{"formula": "glassy InGaZnO₄", "case": "Zn atom (bonded to 5 O; 2.47 Å from the defect) at interstitial H (charge -1; as a hydroxyl; nearest metals Zn at 2.5 Å, Zn at 2.5 Å, Ga at 2.7 Å, In at 2.9 Å and Ga at 3.0 Å)", "xc": "LAK on r²SCAN geometries", "remark": "such values missed their lab check; a learned potential made the glass; it may ionize in a larger cell; metals trap two of the electrons, and in HSE06 such forms are almost never as stable as charge +1", "quadrupole coupling C_Q of ⁶⁷Zn [MHz]": -30.9}